1. the aqueous cleavage of the Si-Si bond of Si(SiH3)F2-SiH3 (a cluster model of silicon) by water, 4 further explicit waters, in pure water, an alternative to the lowest path found, associative path: r²SCAN-D4/SMD//B3LYP-D4 (remark: this method missed its lab check) Δ‡G at 25 °C (greatest increase from the reactants or any preceding local minimum) 73.6 kJ/mol
2. Sn–N bond cleavage in Sn(OH)3-NHSn(OH)3 (a cluster model of an oxidized tin nitride surface) by HF in aqueous solution, 3 added explicit waters, c(etchant) = 1 mol/L, via initial addition of the new group to the metal: ωB97M-V/SMD//B3LYP-D4 (remark: this method missed its lab check; the metal has fewer neighbors than in many solids, so may react far more easily than its film; the metal may hold too few waters; ωB97M-V's barriers on metals are below measured ones; forms with a further bridge, which can be much lower, were left out) Δ‡G at 25 °C (greatest increase from the reactants or any preceding local minimum) 69.3 kJ/mol, log10 of the Eyring rate constant per bond (s⁻¹) at 25 °C and 1 M etchant 0.7
3. the aqueous cleavage of the Si-C bond of SiF3-CH2SiH3 (a cluster model of SiC or SiCO) by OH⁻ with N(CH3)4⁺, 3 further explicit waters, etchant at 1 mol/L, its parts already together, associative path: LC-ωPBE-D3(BJ)/SMD//B3LYP-D4 (remark: this method missed its lab check) Δ‡G at 25 °C (greatest increase from the reactants or any preceding local minimum) 141.8 kJ/mol, log10(k_Eyring/s⁻¹) per bond at 25 °C with 1 mol/L pre-associated etchant -12.1
4. aqueous cleavage of the Si-Si bond of SiF-Si at a corner of a ten-atom cage cut from silicon and capped with H, as on a (111) face (a cluster model of silicon) by HF with H3O⁺, microsolvated by 3 additional H2O, c(preassociated etchant) = 1 mol/L, associative path: PBE0-D3(BJ)/SMD//B3LYP-D4 (remark: this method missed its lab check) Δ‡G at 25 °C (greatest increase from the reactants or any preceding local minimum) 131.1 kJ/mol, log10(k_Eyring/s⁻¹) per bond at 25 °C with 1 mol/L pre-associated etchant -10.2
5. cleavage of the Zr–O bond by H3PO4 in water for the ZrF3-OZr(OH)3 cluster model of ZrO2, explicit solvation by 3 extra H2O, etchant conc. 1 M, alternate mechanism to the lowest found, via initial addition of the new ligand to the metal: PBE0-D3(BJ)/SMD//B3LYP-D4 (remark: this method missed its lab check; the metal has fewer neighbors than in many solids, so may react far more easily than its film; the metal may hold too few waters; ωB97M-V's barriers on metals are below measured ones; forms with a further bridge, which can be much lower, were left out) Δ‡G at 25 °C (greatest increase from the reactants or any preceding local minimum) 38.3 kJ/mol
6. cleavage of the Si–O bond by HF in water for the SiF3-OSi(OH)3 cluster model of SiO2, with 6 extra explicit water molecules and 1 M etchant, via an associative route: PBE0-D3(BJ)/SMD//B3LYP-D4 (remark: this method missed its lab check) Δ‡G at 25 °C (greatest increase from the reactants or any preceding local minimum) 33.1 kJ/mol, log10 of the Eyring rate constant per bond (s⁻¹) at 25 °C and 1 M etchant 7.0
7. the aqueous cleavage of the Si-N bond of Si(NH2)2(OH)-NHSiH3 (a cluster model of silicon nitride) by HF2⁻, 2 further explicit waters, etchant at 1 mol/L, an alternative to the lowest path found, associative path: ωB97M-V/C-PCM//B3LYP-D4 (remark: this method missed its lab check; ωB97M-V's Si-N barriers are far below those from measured etch rates) Δ‡G at 25 °C (greatest increase from the reactants or any preceding local minimum) 90.5 kJ/mol
8. cleavage of the Al–Sb bond by HCl in water for the Al(OH)2(H2O)-SbH2 cluster model of AlSb, via initial addition of the incoming ligand to the metal, 1 M etchant as a preformed complex, 3 added explicit waters: LC-ωPBE-D3(BJ)/SMD//B3LYP-D4 (remark: this method missed its lab check; the metal has fewer neighbors than in many solids, so may react far more easily than its film; the metal may hold too few waters; ωB97M-V's barriers on metals are below measured ones) Δ‡G at 25 °C (greatest increase from the reactants or any preceding local minimum) 37.5 kJ/mol, log10(k_Eyring/s⁻¹) per bond at 25 °C with 1 mol/L pre-associated etchant 6.2
9. Si-Si bond-breaking attack of HF2⁻(aq) on the SiH2(SiH3)-SiH3 cluster model of silicon, 4 added explicit waters, c(etchant) = 1 mol/L, direct no-adduct path instead of the lowest path located: ωB97M-V/SMD//B3LYP-D4 (remark: this method missed its lab check) Δ‡G at 25 °C (greatest increase from the reactants or any preceding local minimum) 105.3 kJ/mol
10. oxidation of Si(OH)F2-CH3 (a cluster model of low-k organosilicate glass, OSG) at the Si-C bond by H2O2 in the presence of F⁻ in water, 3 extra waters included explicitly, relative to the preassociated etchant at 1 M, multistep oxidation path: DLPNO-CCSD(T)/CBS//B3LYP-D4 plus ωB97M-V/SMD solvation (remark: this method missed its lab check) Δ‡G at 25 °C (greatest increase from the reactants or any preceding local minimum) 120.5 kJ/mol, log10(k_Eyring/s⁻¹) per bond at 25 °C with 1 mol/L pre-associated etchant -8.3
11. Si-N bond breaking by H2O (NH3-assisted, aqueous, Si3N4 cluster model Si(NH2)2(OH)-NH2), 3 extra explicit H2O, [etchant] = 1 M, associative alternative to the lowest pathway found: LC-ωPBE-D3(BJ)/SMD//B3LYP-D4 (remark: this method missed its lab check; ωB97M-V's Si-N barriers are far below those from measured etch rates) Δ‡G at 25 °C (greatest increase from the reactants or any preceding local minimum) 60.7 kJ/mol
12. cleavage of the Ge–Si bond by aqueous OH⁻ in the Ge(SiH3)(OH)2-SiH3 cluster model of SiGe, 1 additional explicit water molecule(s), etchant 1 mol/L, associative pathway: PBE0-D3(BJ)/SMD//B3LYP-D4 (remark: this method missed its lab check; with so few waters the barrier may be far off; ωB97M-V's barriers for Ge and SiGe are far above those from measured etch rates) Δ‡G at 25 °C (greatest increase from the reactants or any preceding local minimum) 65.0 kJ/mol, log10 of the Eyring rate constant per bond (s⁻¹) at 25 °C and 1 M etchant 1.4
13. the aqueous cleavage of the Si-O bond of Si(CH2Cl)(CH3)2-OSiH3 (a cluster model of a silylated oxide or low-k film) by HF2⁻, 3 further explicit waters, etchant at 1 mol/L, associative path: LC-ωPBE-D3(BJ)/SMD//B3LYP-D4 (remark: this method missed its lab check) Δ‡G at 25 °C (greatest increase from the reactants or any preceding local minimum) 82.9 kJ/mol, log10 of the Eyring rate constant per bond (s⁻¹) at 25 °C and 1 M etchant -1.7
14. aqueous cleavage of the Ge-O bond of GeH(GeH3)2-OH (a cluster model of germanium) by water, extra explicit H2O: 3, medium: pure water, mechanism: associative: ωB97M-V/SMD//B3LYP-D4 (remark: this method missed its lab check) Δ‡G at 25 °C (greatest increase from the reactants or any preceding local minimum) 101.5 kJ/mol, log₁₀(k_TST/s⁻¹) per bond (pure H₂O, 25 °C) -5.0
15. the aqueous cleavage of the Ga-N bond of [Ga(OH)3-NH2]⁻ (a cluster model of GaN in an alkali) by F⁻, 3 further explicit waters, etchant at 1 mol/L, a path on which the metal first binds the new group: ωB97M-V/SMD//B3LYP-D4 (remark: this method missed its lab check; continuum solvation is poor at so high a charge; the metal has fewer neighbors than in many solids, so may react far more easily than its film; the metal may hold too few waters; ωB97M-V's barriers on metals are below measured ones) Δ‡G at 25 °C (greatest increase from the reactants or any preceding local minimum) 39.8 kJ/mol, log10 of the Eyring rate constant per bond (s⁻¹) at 25 °C and 1 M etchant 5.8
16. Si-Si bond-breaking attack of HF2⁻(aq) on the Si(SiH3)(OH)2-SiH3 cluster model of silicon, with 2 extra explicit water molecules and 1 M etchant, via an associative route: r²SCAN-D4/SMD//B3LYP-D4 (remark: this method missed its lab check) Δ‡G at 25 °C (greatest increase from the reactants or any preceding local minimum) 52.1 kJ/mol, log10 of the Eyring rate constant per bond (s⁻¹) at 25 °C and 1 M etchant 3.7
17. hydrolytic Si–O bond scission by water alone in aqueous SiF3-OZr(OH)3 (a molecular model of zirconium silicate), extra explicit H2O: 3, medium: pure water, mechanism: associative: r²SCAN-D4/SMD//B3LYP-D4 (remark: this method missed its lab check; the metal has fewer neighbors than in many solids, so may react far more easily than its film; the metal may hold too few waters; forms with a further bridge, which can be much lower, were left out) Δ‡G at 25 °C (greatest increase from the reactants or any preceding local minimum) 45.3 kJ/mol, log₁₀(k_TST/s⁻¹) per bond (pure H₂O, 25 °C) 4.9
18. F⁻-assisted aqueous reaction SiF3-N(SiH3)2 + H2O (Si–N cleavage, silicon nitride cluster model), +3 explicit H2O, 1 M etchant, associative route, 2nd alternative to the lowest route found: PBE0-D3(BJ)/SMD//B3LYP-D4 (remark: this method missed its lab check; rough, as a constrained structure stands in for a saddle; ωB97M-V's Si-N barriers are far below those from measured etch rates) Δ‡G at 25 °C (greatest increase from the reactants or any preceding local minimum) 42.5 kJ/mol
19. the aqueous cleavage of the Si-Si bond of SiH(OH)2-SiH3 (a cluster model of silicon) by F⁻ with NH4⁺, 3 further explicit waters, etchant at 1 mol/L, its parts already together, an alternative to the lowest path found, associative path: ωB97M-V/SMD//B3LYP-D4 (remark: this method missed its lab check) Δ‡G at 25 °C (greatest increase from the reactants or any preceding local minimum) 50.2 kJ/mol
20. the aqueous cleavage of the Si-O bond of Si(OH)2-O in the ring Si(OH)2O(SiH2O) (a cluster model of strained SiO2) by H2F3⁻, 3 further explicit waters, etchant at 1 mol/L, associative path: PBE0-D3(BJ)/SMD//B3LYP-D4 (remark: this method missed its lab check) Δ‡G at 25 °C (greatest increase from the reactants or any preceding local minimum) 24.8 kJ/mol, log10 of the Eyring rate constant per bond (s⁻¹) at 25 °C and 1 M etchant 8.4
21. cleavage of the Mo–O bond by aqueous HF2⁻ in the MoO2(OH)-OMoO2OH cluster model of MoO3, explicit solvation by 3 extra H2O, etchant conc. 1 M, alternate mechanism to the lowest found, via initial addition of the new ligand to the metal: LC-ωPBE-D3(BJ)/SMD//B3LYP-D4 (remark: this method missed its lab check; the metal has fewer neighbors than in many solids, so may react far more easily than its film; the metal may hold too few waters; ωB97M-V's barriers on metals are below measured ones; forms with a further bridge, which can be much lower, were left out) Δ‡G at 25 °C (greatest increase from the reactants or any preceding local minimum) 24.9 kJ/mol
22. germanium-silicon bond oxidation by an aqueous etchant of H2O2 plus HF in the Ge(SiH3)3-SiH3 cluster used to model SiGe, single-step oxidation, alternative to the lowest path found, 3 added explicit waters, 1 M preassembled etchant: ωB97M-V/C-PCM//B3LYP-D4 (remark: this method missed its lab check; ωB97M-V's barriers for Ge and SiGe are far above those from measured etch rates) Δ‡G at 25 °C (greatest increase from the reactants or any preceding local minimum) 136.7 kJ/mol
23. the aqueous cleavage of the Si-O bond of Si(CH2CH2CF3)(OH)2-OSiH3 (a cluster model of a low-k film or a silane's monolayer) by water (helped by H3PO4), 3 further explicit waters, etchant at 1 mol/L, associative path: r²SCAN-D4/SMD//B3LYP-D4 (remark: this method missed its lab check) Δ‡G at 25 °C (greatest increase from the reactants or any preceding local minimum) 82.9 kJ/mol, log10 of the Eyring rate constant per bond (s⁻¹) at 25 °C and 1 M etchant -1.7
24. hydrolytic cleavage of the silicon–oxygen bond of the SiO2 model compound Si(OSiH3)2F-OSiH3 by H3O⁺ in aqueous acid, 3 extra explicit H2O, [etchant] = 1 M, associative alternative to the lowest pathway found: ωB97M-V/SMD//B3LYP-D4 (remark: this method missed its lab check; probably too high, as the hydronium must stay beside the bond) Δ‡G at 25 °C (greatest increase from the reactants or any preceding local minimum) 92.6 kJ/mol
25. Si–Si hydrolysis of SiH(SiH3)F-SiH3 (silicon cluster model, aqueous, H3PO4-assisted), 3 extra explicit H2O, [etchant] = 1 M, associative alternative to the lowest pathway found: LC-ωPBE-D3(BJ)/SMD//B3LYP-D4 (remark: this method missed its lab check) Δ‡G at 25 °C (greatest increase from the reactants or any preceding local minimum) 119.0 kJ/mol
26. the aqueous cleavage of the Si-P bond of SiH2(OH)-PH2 (a cluster model of phosphorus-doped silicon) by HF with H3O⁺, 3 further explicit waters, etchant at 1 mol/L, its parts already together, associative path: PBE0-D3(BJ)/SMD//B3LYP-D4 (remark: this method missed its lab check) Δ‡G at 25 °C (greatest increase from the reactants or any preceding local minimum) 51.0 kJ/mol, log10(k_Eyring/s⁻¹) per bond at 25 °C with 1 mol/L pre-associated etchant 3.9
27. hydrolytic cleavage of the silicon–nitrogen bond of the SiCN model compound SiF3-NHCH3 by H3O⁺ in aqueous acid, with 3 extra explicit water molecules and 1 M etchant, via an associative route: ωB97M-V/SMD//B3LYP-D4 (remark: this method missed its lab check; probably too high, as the hydronium must stay beside the bond; ωB97M-V's Si-N barriers are far below those from measured etch rates) largest free energy barrier at 25 °C measured from the reactants or any preceding on- or off-pathway minimum 66.1 kJ/mol, log10 of the Eyring rate constant per bond (s⁻¹) at 25 °C and 1 M etchant 1.2
28. the aqueous cleavage of the Zn-O bond of Zn(OH)(H2O)2-OIn(OH)2(H2O) (a cluster model of an oxide of In, Ga, Zn or Sn, such as IGZO or ITO) by H3PO4, 3 further explicit waters, etchant at 1 mol/L, a path on which the metal first binds the new group: LC-ωPBE-D3(BJ)/SMD//B3LYP-D4 (remark: this method missed its lab check; a lower path may exist; the metal has fewer neighbors than in many solids, so may react far more easily than its film; the metal may hold too few waters; ωB97M-V's barriers on metals are below measured ones; forms with a further bridge, which can be much lower, were left out) Δ‡G at 25 °C (greatest increase from the reactants or any preceding local minimum) 33.2 kJ/mol, log10 of the Eyring rate constant per bond (s⁻¹) at 25 °C and 1 M etchant 7.0
29. Si–Si bond cleavage in the silicon cluster model SiF3-SiH3 by OH⁻ in the presence of N(CH3)4⁺ in aqueous solution, associative mechanism, not the lowest pathway located, 3 additional explicit waters, preformed etchant complex at 1 mol/L: PBE0-D3(BJ)/SMD//B3LYP-D4 (remark: this method missed its lab check; rough, as a constrained structure stands in for a saddle) Δ‡G at 25 °C (greatest increase from the reactants or any preceding local minimum) 75.5 kJ/mol
30. aqueous cleavage of the Si-O bond of Si(OH)3-OGe(OH)3 (a cluster model of SiGe's oxide) by F⁻ with NH4⁺, microsolvated by 3 additional H2O, c(preassociated etchant) = 1 mol/L, associative path: ωB97M-V/SMD//B3LYP-D4 (remark: this method missed its lab check) Δ‡G at 25 °C (greatest increase from the reactants or any preceding local minimum) 41.6 kJ/mol, log10(k_Eyring/s⁻¹) per bond at 25 °C with 1 mol/L pre-associated etchant 5.5
31. aqueous cleavage of the Al-O bond of [AlF2(H2O)3-OH2]⁺ by water, water exchange in pure water, 3 additional explicit water molecules: r²SCAN-D4/SMD//B3LYP-D4 (remark: this method missed its lab check; ωB97M-V's barriers on metals are below measured ones) Δ‡G at 25 °C (greatest increase from the reactants or any preceding local minimum) 39.6 kJ/mol, log₁₀(k_TST/s⁻¹) per bond (pure H₂O, 25 °C) 5.9
32. aqueous-phase Si-N cleavage by HF + H3PO4 in Si(NH2)(OH)2-NH2 (SiN cluster model), microsolvated by 3 additional H2O, c(preassociated etchant) = 1 mol/L, associative path: PBE0-D3(BJ)/SMD//B3LYP-D4 (remark: this method missed its lab check; ωB97M-V's Si-N barriers are far below those from measured etch rates) Δ‡G at 25 °C (greatest increase from the reactants or any preceding local minimum) 59.8 kJ/mol, log10(k_Eyring/s⁻¹) per bond at 25 °C with 1 mol/L pre-associated etchant 2.3